Formula; Space group; System; Theory; Remark; Result
amorphous In-Ga-Zn oxide (In:Ga:Zn = 1:2:1); -; "O atom (of a hydroxyl; neighbours Zn at 1.95 Å (which has 4 O), Zn at 1.95 Å (4 O), In at 2.64 Å (4 O); H at 0.979 Å; 0.98 Å from the defect) at interstitial H (charge -1; as a hydroxyl; nearest metals Zn at 2.3 Å, Zn at 2.4 Å, Ga at 2.6 Å, Zn at 2.8 Å and Ga at 3.1 Å)"; r2SCAN; "not checked against measurements; a learned potential made the glass; metals trap two of the electrons, and in HSE06 such forms are almost never as stable as charge +1; without the cell's charged background, about 0.2 eV higher per unit of positive charge; with the core hole its sign may differ"; "initial-state O 1s core-level binding energy shift relative to the O average in the defect-free film 0.10 eV; initial-state O 1s core-level binding energy shift relative to the same atom in the defect-free structure -0.52 eV"
amorphous InZnO_x (In/Zn = 5/1); -; Zn atom (bonded to 4 O at 1.91 to 2.05 Å), defect-free, quenched sample 6; HSE06 on r²SCAN geometries; "such values missed their lab check; a learned potential made the glass"; ⁶⁷Zn quadrupolar coupling constant C_Q 24.0 MHz
Pt in place of one Ni atom 3.3 Å below the Ni/Si-terminated NiSi(010) surface; -; axes b < a < c; BEEF-vdW on rescaled rev-vdW-DF2 geometries; the same calculation in rev-vdW-DF2 missed its lab check on pure metals; "Pt-for-Ni substitutional energy E_subst (reference states: pure solid Pt, pure ferromagnetic solid Ni) -0.14 eV; segregation energy E_seg with respect to the same type of site at a depth of 5.0 Å (negative if this site is favoured) -0.01 eV"
(0001) surface of 4H-SiC with every top-layer Si capped by a single H; -; one impact of a neutral 25 eV Ar atom, incident along the normal, aimed at a point 0.1 Å from the highest Si atom, on a line that passes 0.10 Å from H 1.5 Å above the top and 0.10 Å from Si at the top, slab at 0 K, at the moment of the greatest force on the projectile; RPBE on r²SCAN geometries; "not checked against measurements; one trajectory, not a mean"; potential energy V (zero for the slab at rest with the projectile far away) 8.31 eV
reaction RuCp2* → Ru(Cp)* + (Cp)* on Ru(10-15) precovered with 1.8 (Cp) per nm²; -; 1.69 nm² cell; r²SCAN+rVV10//rev-vdW-DF2; the same calculation in rev-vdW-DF2 missed its lab check on clean surfaces' barriers; transition-state energy relative to the gas-phase reactant -2.77 eV
alpha-Al2O3; R-3c; Pt on Al's site, net spin 0 μB at charge +1 and 1 μB at charge 0; HSE06; such energies were too low in their lab check; "vertical optical emission energy, conduction band to defect, charge +1 before capture 2.35 eV; vertical absorption energy for exciting an electron from the defect at charge 0 to the conduction band 5.63 eV; vertical emission energy for radiative hole capture at charge state 0 2.49 eV; E_opt (vertical), hole photoionization to the valence band from charge +1 5.76 eV"
Mn solute at the bcc Mo Σ3 (110) twist boundary; -; substituting for Mo, 4.75 solute atoms per nm²; PBEsol + Landauer transport; "the same calculation in r2SCAN missed its lab check on pure metals' clean boundaries; the functionals differ widely on the added resistance; what a magnetic solute adds depends strongly on the functional; may not be converged"; "ΔRA relative to the clean boundary 0.096 fΩ m²; Sharvin-corrected specific resistance 0.837 fΩ m²; ⟨R⟩, average electron reflection probability 50.1 %; conductance per area from the Landauer formula 0.5979 ×10¹⁵ S/m²"
indium gallium zinc oxide (InGaZnO₄); P2/m; pair made of a Hf-for-In substitution and the Ga vacancy (Hf(In)–V(Ga)), with its cations ordered, on the In site with 6 O neighbours at a mean 2.19 Å, net spin 0 μB at charge +2 and 1 μB at charge +1, in a metastable form at charge +2 and +1; r2SCAN; "the same atoms are lower as another defect; the spin is unsure; may be a broken-symmetry spin state"; "mass-weighted displacement ΔQ between charge states +2 and +1 1.46 amu^½ Å; maximum ionic displacement between the +2 and +1 charge states 0.11 angstrom"